We ran r²SCAN on Pt4PdMg5 (No. 123) and found that its DOS at EF is 0.19 per eV per atom.
We ran r²SCAN on Zn16AuLa2 (No. 160) and found that its DOS at EF is 0.28 per eV per atom.